Calculations on Nb2MnFe3 in P6_3/mmc, #194 with DFT (r2SCAN) yield an unscreened plasma energy of the conduction electrons of 2.23 eV, a minimum unscreened ħω_p over polarizations of 1.79 eV, a lowest plasmon frequency of 9.58 eV, a plasmonic quality factor −ε_1/ε_2 at 633 nm of 0.10, a percentage of solar radiation absorbed by an opaque slab of 36 % and a T_vis of a 10 nm film of 15 %.

Calculations on Hf2GaAl6 in C2/m, #12 with DFT (r2SCAN) yield an unscreened plasma energy of the conduction electrons of 4.63 eV, a minimum unscreened ħω_p over polarizations of 3.49 eV, a lowest plasmon frequency of 16.53 eV, a plasmonic quality factor −ε_1/ε_2 at 633 nm of 0.00, a percentage of solar radiation absorbed by an opaque slab of 36 % and a T_vis of a 10 nm film of 13 %.